{"compound": "IrCoTi2Ge2", "space_group": "Pmc21, no. 26", "method": "PBEsol", "mean atomic volume [Å3/atom]": 14.2}
{"compound": "perovskite HfSrS3 (100)", "space_group": "Pnma, no. 62", "system": "t_film = 14.1 Å", "method": "r2SCAN", "EA [eV]": 4.26}
{"compound": "Y2GeCl2", "space_group": "R-3m, no. 166", "system": "2D sheet, thickness of 2 layers", "method": "HSE06+D3", "EA [eV]": 3.90}
{"compound": "ZnCu4Sr2Si3", "space_group": "C222, no. 21", "system": "point defect Ge_Si (4-fold site), 1 of 9 replaced", "method": "r2SCAN", "density of states N(E) averaged over approximately EF ± 0.4 eV [states/eV per atom]": 0.381}
{"compound": "Sn4Pb2S3Se3", "space_group": "P2/m, no. 10", "method": "HSEsol", "computed energy band gap [eV]": 0.00}
{"compound": "MoZrTi2Se8", "system": "point defect S_Se (next to 1 Mo and 2 Ti) in a sheet, 1 of 16 replaced", "method": "PBEsol", "work function [eV]": 5.28}
{"compound": "MgHg3Te4", "space_group": "R3m", "system": "(11-20) surface, 6.9 Å film", "method": "r2SCAN", "ionisation energy [eV]": 5.26}
{"compound": "NbLa2O5", "space_group": "I4/m, no. 87", "system": "neutral point defect V_O (next to 1 Nb), 32-atom simulation cell", "method": "r²SCAN+D3(BJ)", "remark": "doubtful", "net μ_spin per cell [μB]": 0.500, "highest spin moment of any atom [μB]": 0.122}